First-principles data

* CdZnSi2As4 (I-4, no. 82), electrons in the conduction band: r2SCAN + SOC highest power factor over relaxation time (with a coefficient of at least 100 microvolt per K, 300 K) 4.1 ×10¹⁰ W/(m K² s), highest power factor over relaxation time (with a coefficient of at least 100 microvolt per K, 600 K) 53 ×10¹⁰ W/(m K² s)
* δ-Y2Si2O7 (Pnma, no. 62), electrons in the conduction band: HSE06 + SOC highest power factor over relaxation time (300 K) 2.8 ×10¹⁰ W/(m K² s), highest power factor over relaxation time (600 K) 8.0 ×10¹⁰ W/(m K² s), highest power factor over relaxation time (900 K) 13 ×10¹⁰ W/(m K² s)
* Cs2TlBiF6 (Fm-3m, no. 225), electrons in the conduction band: r2SCAN + SOC highest power factor over relaxation time (300 K) 2.7 ×10¹⁰ W/(m K² s), highest power factor over relaxation time (600 K) 7.3 ×10¹⁰ W/(m K² s), highest power factor over relaxation time (900 K) 13 ×10¹⁰ W/(m K² s)
* Ba2LaInO5 (Cmc2_1, no. 36), hole carriers: HSE06 + SOC highest power factor over relaxation time (300 K) 7.3 ×10¹⁰ W/(m K² s), highest power factor over relaxation time (600 K) 11 ×10¹⁰ W/(m K² s), highest power factor over relaxation time (900 K) 14 ×10¹⁰ W/(m K² s)
* ZrC5H5Br3 (P-1, no. 2), electrons in the conduction band: r2SCAN + SOC (remark: The electrons are so heavy that they may hop rather than move in bands, which the calculation assumes) highest power factor over relaxation time (300 K) 3.4 ×10¹⁰ W/(m K² s), highest power factor over relaxation time (600 K) 2.5 ×10¹⁰ W/(m K² s), highest power factor over relaxation time (900 K) 1.9 ×10¹⁰ W/(m K² s)
* C2H5LiS (P2_1/c, no. 14), electrons in the conduction band: r2SCAN + SOC highest power factor over relaxation time (300 K) 4.0 ×10¹⁰ W/(m K² s), highest power factor over relaxation time (600 K) 11 ×10¹⁰ W/(m K² s), highest power factor over relaxation time (900 K) 17 ×10¹⁰ W/(m K² s)
* LaBiOSe2 (P4/nmm, no. 129), hole carriers: r2SCAN + SOC (remark: The undoped crystal's own electrons and holes change the coefficient by 10 μV/K or more up to 10¹⁹ per cm³ at 600 K and up to 10²⁰ at 900 K, and the second set's often at heavier doping and lower temperature too. Those values, of which some even have their sign reversed, hang on the gap, and on giving electrons and holes the same relaxation time. r2SCAN usually makes a gap too narrow. HSE06 gives these bands a gap of 0.44 eV) highest power factor over relaxation time (with a coefficient of at least 100 microvolt per K, 600 K) 31 ×10¹⁰ W/(m K² s)
* Ca4MgS5 (Immm), holes: r2SCAN + SOC highest power factor over relaxation time (with a coefficient of at least 100 microvolt per K, 300 K) 8.8 ×10¹⁰ W/(m K² s)